{"formula": "Ti2AlN", "sg": "P6_3/mmc, hexagonal", "case": "C_i diffusion, at rest C takes a site of N and pushes that atom out, in the fastest direction, within the (001) plane", "xc": "r2SCAN + harmonic transition-state theory", "remark": "not checked against measurements; the lowest interstitial has a host atom off its site, which may take a high barrier to reach; in the undisturbed crystal it would dissolve less, bind to vacancies more strongly and perhaps move faster; reaching this path from the most stable site may cost more", "log10 of the diffusion coefficient in m²/s at 100 °C": -31.6, "log10 of the diffusion coefficient in m²/s at 400 °C": -20.5, "log10 of the diffusion coefficient in m²/s at 800 °C": -15.3, "activation energy for diffusion from the Arrhenius slope at 400 °C [eV]": 1.86, "log10 D0 (D0 in m²/s, T = 400 °C)": -6.6}